## clean wurtzite ZnO(10-10), ordered monolayer of the phosphonic acid C11H25O3P (R-PO(OH)2 → RPO3H* + H*, R = undecyl, H* on a surface anion), 3.98 molecules per nm², 2 per cell
rev-vdW-DF2 results
remark: a proton has passed between the heads, so the equation gives their average form
number of tail bonds in the gauche conformation: 0 per cell
mean molecule–substrate bond count: 1.5 per molecule
avg. bond length, adsorbate O to substrate Zn: 1.93 Å